Simulation summary

| crystal | space group | system | theory | remark | result |
|---|---|---|---|---|---|
| BaIrGa2 | R-3m | (11-20) surface, 6.4 Å film | DFT-r2SCAN | - | density of states within about 0.2 eV of the Fermi level 0.755 states/eV per atom |
| Fe₁₃Ge₃ | Pm3̄m, no. 221 | substitutional aluminum on the germanium site, 1 out of 6 | DFT-r2SCAN | - | substitution energy -0.62 eV |
| Ag2Cr3TaS8 | P2/m | neutral Cr vacancy (site 1 of 2), 28-atom cell, from the pure elements | DFT-r2SCAN | not the ground state | formation energy 4.61 eV |
| Zr5Ge4 | P63/mcm | Mo substituting for Zr (8-fold site), 1 in 20 | HISS | - | density of states within about 0.4 eV of the Fermi level 0.305 states/eV per atom |
| In₃N₈Sc₅ | Fmm2, no. 42 | neutral scandium-site vacancy (site 4 of 4), calculated in a cell of 32 atoms | DFT-r2SCAN | doubtful: the moment doesn't fit the electron count, so bands are partly filled on this k-mesh | net spin moment of the cell 2.612 μB; largest spin moment on one atom 0.266 μB |
| VPdNi4 | F-43m | neutral N interstitial, 24-atom cell, from the pure elements | DFT-r2SCAN | - | formation energy 0.90 eV |
| Ag₄La₅Y | P4/mmm, no. 123 | (110) surface plane, 5.3 Å thick | DFT-r2SCAN | doubtful | density of states within about 0.2 eV of the Fermi level 1.441 states/eV per atom |
| Ag2HgSiSe3Te | Cm | (010) surface, 8.3 Å film | vdW-DF2 | - | electron affinity 4.54 eV |